Cd2MgZnTe4 [P-42m] was studied in PBE+rVV10L (remark: doubtful: it includes the strain energy of another functional's geometry), where its energy of mixing from CdZnTe2 and CdMgTe2 in the P-4m2 structure equals 2.871 meV/atom.